Compound, Symmetry, Case, Method, Result
HfP₂O₆F₂, P3̄m1, -, HSE06+D3, cell parameter a 5.403 Å; volumetric mass density 4.070 g cm⁻³; mean nearest-neighbour distance 1.558 Å
ZrHf₂S₄Te₂, P3m1, under 1 GPa, r2SCAN+D3(BJ), cell parameter a 3.719 Å; lattice constant c 18.28 Å; volumetric mass density 6.308 g cm⁻³; mean nearest-neighbour distance 2.616 Å; min. S–1NN distance 2.518 Å; longest S–neighbour distance in the first coordination sphere 2.561 Å